First-principles data

[ωB97M-V//ωB97X-D3(BJ)] the gas-phase dissociative electron attachment e⁻ + RuF(OH) → RuF + OH⁻ (remark: not checked against measurements): thermochemical reaction threshold ΔE(0 K) = 2.23 eV
[ωB97M-V/C-PCM//B3LYP-D4] Si(CH3)2(OH)–OH + HF (aqueous Si–O cleavage, low-k organosilicate cluster model), 3 further explicit waters, etchant at 1 mol/L, associative path (remark: this method missed its lab check; in ωB97M-V/SMD it lies below a neighboring minimum, so is no barrier from that side): Gibbs free energy of TS2 (Si–O bond cleavage with 2 H transfers) relative to the separated reactants at 25 °C = 83.2 kJ/mol
[HSE06 ΔSCF on r2SCAN+rVV10 geometries] amorphous InGaZnO4 with a surface OH density of 6.9 nm⁻², surface Zn atom (bonded to 4 O; 2.6 Å below the adsorbate-free surface's top heavy atom) beside the adsorbed product of the step O-H* + O-HfCl3* → (O)2HfCl2* + HCl (earlier: HfCl4 binds at O-H and loses Cl as HCl), coverage 0.86 per nm² (remark: its lab check passed, but had no case like this; one small patch, and a learned potential made the glass; the surface is metastable, as it has a lower form; its calibration, in a metal, may not carry over; the product may have lower forms): binding energy E_b of the zinc 2p3/2 level with respect to the vacuum level of the surface without adsorbates (calibrated to one measured line) = 1026.17 eV
[LAK on r2SCAN geometries] substitutional Ge_(1−x)Ga_x (Fd-3m, x = 3.12%, [Ga] = 1.4×10²¹ cm⁻³), periodic array of neutral dopants, at the undoped r2SCAN lattice, no spin-orbit coupling, conduction band edge taken at L (remark: not checked against measurements): valence band maximum relative to the Fermi level = 0.473 eV, ε_c − ε_F = 1.184 eV
[optB88-vdW//rev-vdW-DF2] reaction Ru(C6H6)(chd)* → Ru(chd)* + C6H6* on Ru(0001) precovered with 7.5 O per nm², 1.59 nm² cell, chd: 1,3-cyclohexadiene (remark: the same calculation in rev-vdW-DF2 missed its lab check on clean surfaces' barriers; the clean surface's value is doubtful; DFT didn't follow the whole path; the saddle is mainly another motion than the bond's breaking): change in apparent activation energy relative to the clean surface, both measured from the gas phase = 0.31 eV
[r2SCAN] rutile O2Ti, Ag_{Ti}, net spin 0 μB at charge -1 and 1 μB at charge -2, in a metastable form at charge -2 (remark: the spin is unsure; a lower electronic state was found; depends on the cell's size; the host also self-traps holes; such energies were too low in their lab check): vertical optical ionization energy, hole to the valence band, initial charge state -1 = 1.55 eV
[r2SCAN+rVV10//rev-vdW-DF2] the reaction CHNH* → HCN* + H* on Cu(111) (remark: the same calculation in rev-vdW-DF2 missed its lab check): E_a from the adsorbed reactant = 1.46 eV
[r2SCAN on r2SCAN+rVV10 geometries] low-cristobalite SiO2 (101) facet terminated by single silanols at 4.9/nm², Si atom (in Cl4HOSi2; bonded to O, Cl and Si, and to O of the surface) of the adsorbed product of the step O-Si(SiCl3)Cl2* + H2O → O-Si(SiCl3)Cl(OH)* + HCl (earlier: Si2Cl6 binds at O-H and loses Cl as HCl; SiCl3 = trichlorosilyl), coverage 0.61 per nm² (remark: the product may have lower forms): Q_Bader of Si (ground state) = 2.55 e, Bader charge on core-ionised Si, counting the hole's positive charge = 1.96 e, Bader electrons gained by the adsorbate upon core-hole creation (overestimates the charge transfer) = 0.22
[binary-encounter-Bethe (BEB) theory on Hartree-Fock orbitals with an ωB97M-V threshold] gaseous Rh(CO)(CNMe), name: carbonyl(methyl isocyanide)rhodium (remark: not checked against measurements; Hartree-Fock's electronic state may differ from DFT's): 8 eV total electron ionisation (EI) cross-section = 0.165 Å², 10 eV total electron ionisation (EI) cross-section = 0.677 Å², 12 eV total electron ionisation (EI) cross-section = 1.51 Å², 15 eV total electron ionisation (EI) cross-section = 2.87 Å², 20 eV total electron ionisation (EI) cross-section = 5.49 Å², 30 eV total electron ionisation (EI) cross-section = 9.78 Å²
[a mean-field microkinetic model on rev-vdW-DF2 (worse than guessing on published processes)] thermal ALD of molybdenum films on Mo(321) from MoOCl4, with NH3 as the second reactant, doses: 10 Pa for 2 s then 100 Pa for 10 s, with 5 s purges (remark: this model missed its lab check; every site acts as a step edge in the model; saturation is unsure, as dense layers rebuild the surface; no growth of Mo, with solid MoO2 favoured; that may be false, as this functional puts deposition too far uphill): net growth per cycle of molybdenum at a deposition temperature of 200 °C = 0.00 atoms/nm², net growth per cycle of molybdenum at a deposition temperature of 300 °C = 0.00 atoms/nm², net growth per cycle of molybdenum at a deposition temperature of 400 °C = 0.00 atoms/nm²
[ωB97M-V//ωB97X-D3(BJ)] gas-phase abstraction Si(CH3)3(N(CH3)2) + H → Si(CH3)3(N(CH2)(CH3)) + H2 (remark: this method missed its lab check on activation energies): Δ‡H at 298 K (doublet PES, referenced to separated reactants) = 9.7 kJ/mol
[r2SCAN] sinoite (N2OSi2), Zn_{Si}, net spin 3 μB at charge +1 and 2 μB at charge 0, in a metastable form at charge 0 (remark: the spin is unsure; from an extrapolated curve; such barriers missed their lab check, and real ones can be far lower): classical hole capture barrier at charge 0 from the configuration coordinate diagram = 0.12 eV, non-radiative hole-capture barrier by Marcus theory, starting from charge state 0 = 0.12 eV
[RPBE-D3//r2SCAN+rVV10] AlMe3 adsorbed on InP(100)-(2×2), ending in P dimers with one H each, coverage 0.72 per nm², intact (remark: not checked against measurements; at best metastable, as a reacted form is lower in r2SCAN+rVV10): adsorption energy relative to half a TMA dimer in the gas phase = -0.60 eV
[HISS] O vacancy near the interface of SiO2 on the polar faces of Al0.25Ga0.75N, 1.0 Å into the amorphous SiO2 from interface 1, the metal face, (0001), of Al0.25Ga0.75N against SiO2, total charge +1, reaction: H in the O vacancy → the vacancy + H on a nearby anion (remark: one path at one site in one model; not checked against measurements): activation energy of the forward reaction = 2.12 eV, E_a,rev = 0.21 eV, energy change of the reaction (products minus reactants) = 1.91 eV
[ωB97M-V/SMD//B3LYP-D4] Si–N bond cleavage by aqueous HF2⁻ in the silicon nitride cluster model Si(NH2)(OH)2-NHSiH3, 3 further explicit waters, etchant at 1 mol/L, associative path (remark: this method missed its lab check; probably overstates the barrier, as another protonated group would leave first; ωB97M-V's Si-N barriers are far below those from measured etch rates): gas-phase electronic contribution to ΔG‡ at 25 °C = 102.4 kJ/mol, contribution of implicit solvation to the free energy of activation at 25 °C = -41.2 kJ/mol, zero-point energy contribution to the Gibbs free energy of activation at 25 °C = -4.0 kJ/mol, thermal enthalpy correction to ΔG‡ (excluding ZPE) at 25 °C = -3.1 kJ/mol, entropy correction (-TΔS) to the Gibbs activation energy at 25 °C = 7.5 kJ/mol
[rev-vdW-DF2] surface reaction CHCHCHCHCHC_ads → CHCHCH_ads + CHCHC_ads on tetragonal MoSi2(112), Si termination (remark: not checked against measurements): Δ_rE for separately adsorbed species = -0.02 eV
[PBEsol + spin-orbit coupling + Landauer transport] fcc Ir (bottom) / fcc Al (top) interface on (111) planes, listed from the bottom up, strained by up to 1.9%, close-packed rows parallel (remark: the same calculation in r2SCAN missed its lab check; an idealized interface): resistance-area product = 0.842 fΩ m², ⟨R⟩ for electrons impinging from the bottom Ir lead = 61.0 %, average reflection probability R for electrons incident from the upper Al side = 54.7 %, ballistic Landauer conductance per unit area = 0.6873 ×10¹⁵ S/m²
[PBEsol ΔSCF on r2SCAN+rVV10 geometries] (2×1)-reconstructed Si0.5Ge0.5(100) with each dimer atom capped by a single H, surface Si atom (bonded to H, Si and Ge, and to C of the adsorbate; 0.1 Å below the adsorbate-free surface's top heavy atom) beside intact adsorbed 1,3-dimethylimidazol-2-ylidene, coverage 0.82 per nm² (remark: one random arrangement of the alloy; at best metastable, as a reacted form is lower; a bond of the surface opens): binding energy E_b of the silicon 2p3/2 level with respect to the vacuum level of the surface without adsorbates (calibrated to one measured line) = 104.92 eV, Si 2p3/2 chemical shift referenced to the substrate's own Si 2p3/2 line = 0.84 eV
[HSE06] cubic BN [#216], Mn_{B}, in its lowest form at each charge (remark: the spin is unsure; not checked against measurements): trap level E_t − E_v (-/0) = 2.90 eV, pressure coefficient of the (0/-1) charge transition level with respect to the valence band edge = 9 meV/GPa, linear pressure coefficient of E_CBM − ε(0/-1) = -6 meV/GPa
[B2GP-PLYP-D3(BJ)//ωB97X-D3(BJ)] gas-phase EI fragmentation pathway Sb(CF3)Cl2 + e⁻ → Sb(CF3)Cl + Cl⁺ + 2e⁻ (remark: not checked against measurements): thermochemical reaction threshold ΔE(0 K) = 16.19 eV
[ωB97M-V//ωB97X-D3(BJ)] the gas-phase dissociative ionization e⁻ + Co(NO) → Co + NO⁺ + 2 e⁻ (remark: not checked against measurements; the double hybrid and the other functionals disagree; a ground state's spin is unsure; spin-contaminated; lacks the spin-orbit correction): thermochemical reaction threshold ΔE(0 K) = 10.60 eV
[DD-RSH-CAM] 2H-WS2 [P63/mmc], interstitial P (remark: a lower state may be missing; this method missed its lab check): trap level E_t − E_v (-/0) = 0.20 eV, trap depth E_c − E_t (-/0) = 1.42 eV
[HSE06-D3(BJ)//r2SCAN+rVV10] amorphous Ta2O5 with 4.7 OH per nm², reaction O-H* + Hf(MeCp)2Me(OMe) → O-Hf(MeCp)2Me* + MeOH (Hf(MeCp)2Me(OMe) = methoxo(methyl)bis(methylcyclopentadienyl)hafnium), 1.27 nm² cell (remark: not checked against measurements; one patch of a glass that a learned potential made; the slab has a lower form): final-state energy with products adsorbed, relative to reactants at infinite separation = -1.54 eV, reaction energy including product desorption, relative to the separated reactants = -1.47 eV, reaction energy for desorption of the gaseous product = 0.07 eV
[HSE06] near-interfacial V_O defect with one H atom added, a-SiO2 on a-InGaZnO4, 0.3 Å into the amorphous SiO2 from interface 1 (remark: one site in one model; a nearby site is lower; a lower state of another sort isn't counted; the passivant doesn't stay bonded at the defect; its depth differs with its charge; not checked against measurements): passivation reaction energy referenced to H2 molecules, with the Fermi level at mid-gap of amorphous InGaZnO4 (negative = exothermic) = -1.48 eV
[harmonic transition-state theory on r2SCAN+rVV10//rev-vdW-DF2] reaction Ta(CO)* → Ta* + CO* on N-terminated ε-TaN(10-11) (remark: the same calculation in rev-vdW-DF2 missed its lab check on barriers): log10(k_f/s⁻¹) at 200 °C = -0.8, log10(k_f/s⁻¹) at 300 °C = 1.7, log10(k_f/s⁻¹) at 400 °C = 3.6
[r2SCAN with HSE06 band edges] hafnon (HfO4Si), Sn_{Hf}, with the pure elements as reservoirs (remark: not checked against measurements): ΔH_f (E_F = E_VBM + E_g/2) = 6.86 eV, defect charge state q (E_F at midgap) = 0.00 e
[rev-vdW-DF2] hydroxylated bixbyite Y2O3(111), with 3.1 bridging OH per nm², band of the O-H stretch of OH bonded to three Y (6 modes per cell), 1.9 nm² cell: d_avg of the bonds involved in the stretching mode = 0.971 Å
[PBEsol on rescaled r2SCAN geometries] Al [Fm-3m], F-F pair (F off-centre on a vacant Al site), 108-site supercell (remark: the same calculation in r2SCAN missed its lab check on indium's pairs in Cu and Ag; takes r2SCAN's k-mesh correction, which is too large for this functional; may include binding to the vacancy beside F; the two sharing one site, which wasn't tried, may be lower; the interaction reaches far, so further shells and periodic images may matter): E_bind for the most energetically favourable geometry found (positive if bound) = 0.946 eV
[DD-RSH-CAM] argutite (GeO2), Si_{Ge} (remark: the host's gap may be too wide): trap level E_t − E_v (+/2+) = 0.48 eV, trap depth E_c − E_t (+/2+) = 4.75 eV, trap level E_t − E_v (0/+) = 1.06 eV, trap depth E_c − E_t (0/+) = 4.18 eV
[HSE06 ΔSCF on r2SCAN+rVV10 geometries] β-Si3N4(0001) surface with 6.0 NH2 and 6.0 NH groups per nm², O atom (bonded to H and C; accepting an H bond from N, donating an H bond to O) of intact adsorbed hexafluoroacetylacetone (enol), coverage 0.67 per nm² (remark: its lab check passed, but had no case like this; at best metastable, as a reacted form is lower): binding energy E_b of the oxygen 1s level with respect to the vacuum level of the surface without adsorbates (calibrated to one measured line) = 535.99 eV
[scalar-relativistic r2SCAN] an isolated pair of neutral H and Sr atoms, lowest electronic state found, the interaction energy over the bare nuclei's repulsion (remark: not checked against measurements): φ(r = 0.6 Å) = 0.0717, φ(r = 0.7 Å) = 0.0521, φ(r = 0.8 Å) = 0.0385, φ(r = 0.9 Å) = 0.0285, φ(r = 1 Å) = 0.0209, φ(r = 1.1 Å) = 0.0150
[HSE06 ΔSCF on r2SCAN+rVV10 geometries] pristine (0001) facet of α-phase Al2O3, surface Al atom (bonded to H and 3 O; 0.7 Å above the adsorbate-free surface's top heavy atom) beside reacted SiH2I2 (split into SiH (on O), H (on Al) and 2 × I (on Al)), coverage 0.73 per nm² (remark: its lab check passed, but had no case like this; other products may be lower): Al 2p3/2 chemical shift referenced to the substrate's own Al 2p3/2 line = -0.92 eV